Computed values

## one H substituting for O in amorphous In-Ga-Zn oxide (In:Ga:Zn = 1:1:4), mean over 3 sites with 4 Zn around the site, Fermi level at the conduction band minimum, against ½O2 and ½H2
HSE results
remark: a learned potential made the glass; not checked against measurements; some of its traps are shallow in r2SCAN, and may ionise in a larger cell
E^f (q = -1): 4.88 eV

## baddeleyite-type hafnia, Co_Hf, spin-polarized, total moment 4 μB at charge state -1 and 3 μB at charge state -2
DD-r2SCAN results
remark: the host also self-traps holes; such values missed their lab check
emission FWHM at 0 K for hole capture in charge state -2: 0.52 eV

## free pair of neutral scandium and platinum atoms, lowest electronic state identified
scalar-relativistic r2SCAN results
highest occupied molecular orbital (HOMO) energy at r = 0.7 Å: -2.98 eV
highest occupied molecular orbital (HOMO) energy at r = 0.8 Å: -2.77 eV
highest occupied molecular orbital (HOMO) energy at r = 0.9 Å: -2.83 eV
highest occupied molecular orbital (HOMO) energy at r = 1 Å: -2.93 eV
highest occupied molecular orbital (HOMO) energy at r = 1.1 Å: -2.96 eV
highest occupied molecular orbital (HOMO) energy at r = 1.2 Å: -2.93 eV

## amorphous Si40O40N18C10H14 cell representing SiOCN with 11 at.% H, reaction Si-O + HF → Si-F + H-O of one molecule with one Si-O bond, at a representative 1.63 Å Si–O bond, attacked Si coordinated by 2 O, 1 N and 1 C, leaving O by 2 Si, Si–O–Si angle 126°
r2SCAN on r2SCAN+rVV10 geometries results
remark: the same calculation in r2SCAN+rVV10 missed its lab check on reaction energies; the glass is a bond-switching model; the attacked bond doesn't fully break
overall reaction energy from the free gas molecule and guest-free glass to the product (negative if downhill): 0.63 eV

## amorphous oxide with a metal composition of In:Ga:Zn = 3:1:2, Ga atom (bonded to 4 O; 3.46 Å from the defect) at interstitial H (charge -1; as H on metal; nearest metals In at 1.8 Å, In at 2.1 Å, Zn at 2.6 Å, Ga at 3.1 Å and In at 3.2 Å)
LAK on r2SCAN geometries results
remark: such values missed their lab check; a learned potential made the glass; usually not the lowest form at this charge
C_Q (e²qQ/h) of ⁷¹Ga: 7.8 MHz

## single Br atom interacting with a free-standing graphene sheet with one C vacancy, landing-site geometry
HSE06-D3(BJ) on r2SCAN+rVV10 geometries results
net spin moment: 1 Bohr magnetons

## the reaction SiO* → O* + Si* on Si-terminated CoSi2(111)
r2SCAN+rVV10//rev-vdW-DF2 results
remark: the same calculation in rev-vdW-DF2 missed its lab check
ETS − EIS, with the adsorbed reactant as initial state: 1.09 eV
ETS relative to the gas-phase reactant: -1.75 eV

## gas-phase dissociative ionization e⁻ + HfCl2(NMe2)2 → HfCl2(NMe2)⁺ + NMe2 + 2 e⁻
ωB97M-V//ωB97X-D3(BJ) results
remark: not checked against measurements
thermochemical reaction threshold ΔE(0 K): 10.96 eV

## fully passivated Si(100)-2×1 with one NH2 on each dimer atom along one side of the row and one H on each along the other, band of the bend of NH bonded to Hf and Si (mixed with the wag of NH2 bonded to Si; the lower in wavenumber of 2 such; one mode per cell) at the reacting site after the step N-H* + HfCl4 → N-HfCl3* + HCl, A_cell = 1.2 nm²
rev-vdW-DF2 results
remark: not checked against measurements; the product may have lower forms
IIR per cell (E ⊥ surface): 2.9 km/mol

## sapphire (aluminum oxide), Y_Al, charge +1, spin 1/2, about C1 symmetry, nucleus: O with 3 Al at 1.86 to 1.95 Å and 1 Y at 2.14 Å, 2.25 Å from the atom with the most spin
HSE results
¹⁷O principal hyperfine coupling constant (smallest in magnitude): -8.94 MHz
principal component of A(¹⁷O) with the second-largest magnitude: -9.22 MHz
¹⁷O A-tensor eigenvalue of largest magnitude: -110 MHz
core correction A1c to the ¹⁷O Fermi-contact hyperfine coupling: 27.9 MHz

## bare Mo(110), reaction [C5H4N]* + Mo(CO)6 → [C5H4N]Mo(CO)5* + CO at a full inhibitor layer of pyridine (bound by pyridine → C5H4N* + ½ H2; 4.6 per nm²), 1.54 nm² cell, gas at 10 Pa
transition-state theory on r2SCAN+rVV10 results
remark: not checked against measurements; a higher saddle may lie on the way; from a constrained structure, not a true saddle; with estimated vibrations
log10(net TOF / s⁻¹) at 150 °C, without competing reactions: -36.4
log10(net TOF / s⁻¹) at 250 °C, without competing reactions: -30.1
log10(net TOF / s⁻¹) at 350 °C, without competing reactions: -25.9

## amorphous SiO2 with 4.1 OH per nm², reaction O-H* + benzaldehyde → O-(benzaldehyde·H)*, 1.45 nm² cell
ωB97M-V//r2SCAN+rVV10 results
remark: not checked against measurements; one patch of a glass that a learned potential made; the slab has a lower form
ΔE, separated reactants → adsorbed products, annealed surface: -1.03 eV